{"formula": "hexagonal tungsten bronze-type aluminum fluoride", "xc": "GW (G0W0@r2SCAN)", "theoretical band gap [eV]": 13.64, "experiment": "AlF3 (R-3c): band gap = 11.0 eV (approximate value)"}
{"formula": "AcTh₂GeN₅", "sg": "I4/mcm", "xc": "DFT-HSE06", "theoretical band gap [eV]": 2.78}
{"formula": "Rb₂Zn₂Se₂S", "sg": "C2/m", "xc": "DFT-HSE06", "theoretical band gap [eV]": 2.79}
{"formula": "Ba₂CaIn₂As₄", "sg": "C2/m", "xc": "DFT-HSE06", "theoretical band gap [eV]": 0.77}
{"formula": "RbNpI₄", "sg": "P-1", "xc": "DFT-HSE06", "theoretical band gap [eV]": 2.73}
{"formula": "magnesium hexafluorotitanate", "sg": "Fm-3m", "xc": "DFT-HSE06", "theoretical band gap [eV]": 6.86}
{"formula": "C₁₂H₁₆BrNO₃", "sg": "P-1", "xc": "DFT-HSE06", "theoretical band gap [eV]": 4.87}
{"formula": "EuSn(PO₄)₂", "sg": "C2/m", "xc": "DFT-r2SCAN", "theoretical band gap [eV]": 0.00}
{"formula": "Ac₄RhO₇", "sg": "C2/m", "xc": "DFT-HSE06", "theoretical band gap [eV]": 0.97}
{"formula": "Ni₄Al₃Si", "sg": "R3", "xc": "DFT-r2SCAN", "theoretical band gap [eV]": 0.00}
{"formula": "Na₂Mn₂PaSe₆", "sg": "C2/m", "xc": "DFT-HSE06", "theoretical band gap [eV]": 0.00}
{"formula": "La₃B₂N₃", "sg": "P2/m", "xc": "DFT-r2SCAN", "theoretical band gap [eV]": 0.00}
{"formula": "Mg2SnSiAs4", "sg": "I-4", "xc": "DFT-HSE06", "theoretical band gap [eV]": 1.89}
{"formula": "Nb₄H₃S₈", "sg": "P-6m2", "xc": "r2SCAN+rVV10", "theoretical band gap [eV]": 0.26}
{"formula": "KPbTbBr₆", "sg": "P-31c", "xc": "DFT-HSE06", "remark": "4f levels left out", "theoretical band gap [eV]": 5.01}
{"formula": "LiCaRuF₆", "sg": "P-31c", "xc": "DFT-HSE06", "theoretical band gap [eV]": 2.81}
{"formula": "copper indium diselenide", "sg": "P3m1", "xc": "DFT-HSE06", "theoretical band gap [eV]": 0.00, "experiment": "CuInSe2 (I-42d): band gap = 1.0 eV"}
{"formula": "TiVO₄", "sg": "P1", "xc": "DFT-HSE06", "theoretical band gap [eV]": 2.22}
{"formula": "CuZnBr₃", "sg": "C2/m", "xc": "r2SCAN+rVV10", "theoretical band gap [eV]": 1.68}
{"formula": "Hg₂CdF₆", "sg": "P4₂/mnm", "xc": "DFT-HSE06", "theoretical band gap [eV]": 2.87}
{"formula": "La₂MgNiO₆", "sg": "R-3", "xc": "DFT-HSE06", "theoretical band gap [eV]": 2.67}
{"formula": "Sr2B5O9(OH)", "sg": "P21/c", "xc": "DFT-HSE06", "theoretical band gap [eV]": 6.60}
{"formula": "NaBa₃Tc₂O₉", "sg": "P-3m1", "xc": "DFT-HSE06", "theoretical band gap [eV]": 0.58}
{"formula": "Cs₃HF₂", "sg": "I4/mmm", "xc": "DFT-HSE06", "theoretical band gap [eV]": 4.01}